First-principles data

Zr2ZnSb (P21/m) / r2SCAN / Zr 4d contribution to N(EF) in states per eV per Zr atom: 0.87 / Zn 3d contribution to N(EF) in states per eV per Zn atom: 0.022 / Sb 5s contribution to N(EF) in states per eV per Sb atom: 0.006 / Sb 5p contribution to N(EF) in states per eV per Sb atom: 0.053